compound	space group	system	theory	result
IrRh6Zn	P4/mmm	neutral Zn vacancy, 32-atom cell	HSE12s	density of states N(E) averaged over approximately E_F ± 0.4 eV 0.693 states/eV per atom
Pt2MnZr	No. 123	Mn_Pt^0 defect, simulation box of 32 atoms	r2SCAN+rVV10	density of states N(E) averaged over approximately E_F ± 0.4 eV 0.539 states/eV per atom; spin polarization near the Fermi level -67.54 %; total magnetization of the cell 26.62 Bohr magnetons; maximum site-projected spin moment 3.623 Bohr magnetons
CuTi10Sb5	No. 5	-	DFT (LDA)	density of states N(E) averaged over approximately E_F ± 0.4 eV 1.000 states/eV per atom
A15 Nb3Si	Pm-3n	As substituting for Si, 1 in 8	SG4	density of states N(E) averaged over approximately E_F ± 0.4 eV 1.053 states/eV per atom
Zn7Ag2	No. 162	H_i^0 defect, simulation box of 27 atoms	DFT (r2SCAN)	density of states N(E) averaged over approximately E_F ± 0.4 eV 0.258 states/eV per atom
HfSrP2	No. 160	Li_i^0 defect, simulation box of 28 atoms	r2SCAN+rVV10+SOC	density of states N(E) averaged over approximately E_F ± 0.4 eV 0.181 states/eV per atom
Ni7Fe5Mn2	No. 123	-	optB88-vdW	density of states N(E) averaged over approximately E_F ± 0.4 eV 1.015 states/eV per atom; spin polarization near the Fermi level 3.79 %; maximum site-projected spin moment 2.489 Bohr magnetons
GaNi4Sr2Ge	No. 11	-	BEEF-vdW	density of states N(E) averaged over approximately E_F ± 0.4 eV 0.493 states/eV per atom